product complex formed when V(N(CH3)2)4 is protonolyzed by N2H4 in the gas phase to V(N(CH3)2)3(NH2NH) and HN(CH3)2, 2S+1 = 2 | r2SCAN-D4//ωB97X-D3(BJ) (remark: not checked against measurements) | H − H(separated reactants) at 298 K: -32.1 kJ/mol
wurtzite GaN (P63mc), In on Ga's site next to a vacancy of Ga, net spin 3 μB at charge 0 and 2 μB at charge -1 | DD-r2SCAN (remark: the spin is unsure; such barriers missed their lab check, and real ones can be far lower) | Marcus-theory energy barrier to electron capture, initial charge 0: 0.90 eV
Ga-Zn-O in the amorphous phase (Ga:Zn at. ratio 2:1), O atom (neighbours Zn at 1.86 Å (which has 3 O), Ga at 1.90 Å (4 O), Ga at 1.90 Å (4 O); 3.92 Å from the defect) at an O vacancy (charge +2; the missing O was bonded to 2 Ga and 1 Zn; nearest metals Ga at 2.0 Å, Ga at 2.3 Å, Zn at 2.5 Å, Ga at 3.1 Å and Ga at 3.4 Å) | r²SCAN (remark: not checked against measurements; a learned potential made the glass; includes a lasting rearrangement of the glass; without the cell's charged background, about 0.2 eV higher per unit of positive charge; with the core hole its sign may differ) | initial-state O 1s binding energy relative to the average for oxygen in the defect-free film: 0.70 eV | ΔEB(O 1s, initial state) with respect to the same site in the defect-free cell: 1.15 eV
amorphous In-Zn oxide (In:Zn = 2:1), O atom (bonded to 2 In and 2 Zn; 3.09 Å from the defect) at interstitial H (charge -1; as H on metal; nearest metals In at 2.0 Å, In at 2.1 Å, In at 2.8 Å, In at 3.0 Å and Zn at 3.0 Å) | r²SCAN (remark: not checked against measurements; a learned potential made the glass; usually not the lowest form at this charge; includes a lasting rearrangement of the glass; without the cell's charged background, about 0.2 eV higher per unit of positive charge; with the core hole its sign may differ) | initial-state O 1s binding energy relative to the average for oxygen in the defect-free film: 0.29 eV | ΔEB(O 1s, initial state) with respect to the same site in the defect-free cell: 0.14 eV
alpha-quartz O2Si (P3_221), pair made of a carbon-on-oxygen substitution and a hafnium-on-silicon substitution, energetically preferred configuration in each charge state | DD-r2SCAN (remark: the pair may not be bound; the supercell may bias an open shell's anisotropy; not checked against measurements) | slope of the defect formation energy versus biaxial strain in the (001) plane (tensile positive) for charge state 0: -138 meV/% | strain sensitivity of the defect formation energy under [100] uniaxial tensile stress, signed minimum over orientations (q = 0): -112 meV/% | rate of change of the formation energy with uniaxial-stress tensile strain along [100], q = 0, highest value over orientations: 26 meV/%
tetragonal GeO2, molybdenum-on-germanium substitution, charge 0, spin 1, about D2h symmetry, nucleus: O with 2 Ge at 1.86 to 1.88 Å and 1 Mo at 1.99 Å, 1.99 Å from the atom with the most spin, mean of 4 alike | r2SCAN on HSE06 geometries (remark: in a test radical the isotropic part was over 25% off the all-electron value) | isotropic ¹⁷O hyperfine constant A_iso: -1.74 MHz | anisotropic ¹⁷O hyperfine coupling constant b (A∥ = a + 2b): -2.20 MHz
Ti5Si3 (P63/mcm), interstitial Ga | PBEsol on r2SCAN geometries (remark: not checked against measurements; it pushes an atom of Si off its site) | solution energy of Ga relative to bulk Ga: 0.38 eV
HfO4Zr (Pc), sulfur-on-oxygen substitution, O site, 2 Hf + 2 Zr neighbours at a mean 2.19 Å, net moment 0 μB at charge +6 and 1 μB at charge +5 | HISS (remark: it has rearranged away from the named sites; one charge is never the lowest (negative U); an unsure charge correction; a lower structure may be missing; such values missed their lab check) | relaxation energy in charge state +6, from the equilibrium geometry of charge state +5: 2.90 eV | Huang–Rhys factor for lattice relaxation after the charge-state change +5 → +6, evaluated in charge state +6: 47 | 1D effective phonon energy ħΩ, charge +6, +6/+5 CCD: 61 meV | relaxation energy in charge state +5, from the equilibrium geometry of charge state +6: 1.66 eV | Huang–Rhys factor for lattice relaxation after the charge-state change +6 → +5, evaluated in charge state +5: 50 | 1D effective phonon energy ħΩ, charge +5, +6/+5 CCD: 30 meV
the aqueous cleavage of the Si-N bond of SiH(OH)2-NHSiH3 (a cluster model of silicon nitride) by F⁻ with NH4⁺, 3 further explicit waters, etchant at 1 mol/L, its parts already together, associative path | LC-ωPBE-D3(BJ)/SMD//B3LYP-D4 (remark: this method missed its lab check; ωB97M-V's Si-N barriers are far below those from measured etch rates) | Gibbs free energy barrier at 25 °C (largest rise from the reactants or any preceding minimum): 58.3 kJ/mol | log₁₀(k_TST/s⁻¹) per bond (25 °C, [preassociated etchant] = 1 M): 2.6
transition state for the gas-phase protolysis reaction SiHCl(NH2)2 + NH3 → SiH(NH2)3 + HCl, reaction step 2 of 2 on the singlet potential energy surface | ωB97X-D3(BJ) | H–Cl distance (bond formed in the reaction): 1.51 Å | Mayer bond order of the H–Cl bond formed in the reaction: 0.62
the aqueous cleavage of the Ge-Si bond of GeH2(SiH3)-SiH3 (a cluster model of SiGe) by HF, no further explicit waters, etchant at 1 mol/L, direct path with no adduct | ωB97M-V/C-PCM//B3LYP-D4 (remark: this method missed its lab check; ωB97M-V's barriers for Ge and SiGe are far above those from measured etch rates) | Gibbs free energy barrier at 25 °C (largest rise from the reactants or any preceding minimum): 205.4 kJ/mol | log10(k_Eyring/s⁻¹) per bond at 25 °C with 1 mol/L etchant: -23.2
amorphous In-Ga oxide (In:Ga = 3:1), O atom (bonded to 2 In and 1 Ga; 3.94 Å from the defect) at interstitial H (charge +1; as a hydroxyl; nearest metals Ga at 2.4 Å, In at 2.6 Å, In at 2.7 Å, In at 2.9 Å and In at 3.1 Å) | r²SCAN (remark: such values missed their lab check; a learned potential made the glass) | ¹⁷O C_Q: 3.83 MHz | EFG asymmetry parameter η: 0.12
In-Ga-Zn oxide (amorphous, 2:3:1 metal atomic ratio), O atom (neighbours Ga at 1.90 Å (which has 5 O), In at 2.16 Å (5 O), In at 2.17 Å (6 O); 3.92 Å from the defect) at an O vacancy (charge 0; the missing O was bonded to 1 In and 2 Ga; nearest metals Ga at 1.4 Å, Ga at 1.7 Å, In at 2.3 Å, Ga at 3.5 Å and Zn at 3.6 Å) | r2SCAN with half a core hole (remark: such values missed their lab check; a learned potential made the glass) | ΔE_onset (O K-edge XAS, relative to the same atom without the defect): -0.60 eV | O K-edge XANES centroid shift (same atom, with defect minus without): -0.15 eV
Mg substituting for Sc at the Σ11 (113)[1-10] symmetric tilt grain boundary in L12 Al3Sc, 0.9 solute atoms per nm² | r2SCAN + Landauer transport (remark: this method missed its lab check on pure metals' clean boundaries; may not be converged) | added area-specific resistance vs. the undoped boundary: -0.080 fΩ m² | specific resistance: 1.65 fΩ m² | mean reflection coefficient for electrons: 48.6 % | Landauer conductance per unit area: 0.2940 ×10¹⁵ S/m²
transition state for the gas-phase protolysis reaction GeH3NH2 + NH3 → GeH2(NH2)2 + H2, along the singlet reaction coordinate | ωB97X-D3(BJ) | breaking germanium–hydrogen bond distance: 2.05 Å | Mayer bond order (MBO) of the Ge–H bond being broken: 0.43 | breaking hydrogen–nitrogen bond distance: 1.18 Å | Mayer bond order (MBO) of the H–N bond being broken: 0.54 | r_Ge–N (forming bond): 1.99 Å | Mayer bond order of the forming Ge-N bond: 0.64
NTi2 (P4_2/mnm), boron hopping between interstitial positions, along [001], the fastest diffusion direction, p(B2H6) = p(H2) = 1 bar, assuming a dilute solution and no compound formation | r2SCAN + harmonic transition-state theory (remark: not checked against measurements; one saddle of the network is mostly a move of host atoms, with an assumed prefactor; beyond the dilute limit, so only a formal value) | base-10 logarithm of the permeability in atoms per meter per second at 100 °C: 13.5 | base-10 logarithm of the permeability in atoms per meter per second at 400 °C: 19.7 | base-10 logarithm of the permeability in atoms per meter per second at 800 °C: 22.6